First-principles data

| Crystal | Case | Theory | Remark | Result |
|---|---|---|---|---|
| H/Ge(111) at a coverage of one H on every top-layer Ge atom | etch step (*Ge)SiH2(OH) + HCl(g) → *GeH + SiH2Cl(OH)(g) (HCl breaking the last Si-Ge back bond), lateral cell size: 1.25 nm² | r2SCAN+rVV10 | its k-points omit Γ, so the gap may be too wide | highest occupied level of the slab relative to the vacuum level before reaction -4.84 eV; slab LUMO energy vs. vacuum before the reaction step -3.36 eV; highest occupied energy level of the slab relative to vacuum after the reaction step and removal of any gaseous product -4.69 eV |
| Cl-terminated Si(100)-(2×1) (one Cl per dimer atom) | etch step (*Si)2(*SiCl)SiCl + ClF(g) → (*Si)2SiClF + *SiCl2 (ClF breaking the Si-Si dimer bond), lateral cell size: 1.18 nm² | r2SCAN+rVV10 | its k-points omit Γ, so the gap may be too wide | highest occupied level of the slab relative to the vacuum level before reaction -6.21 eV; slab LUMO energy vs. vacuum before the reaction step -4.71 eV |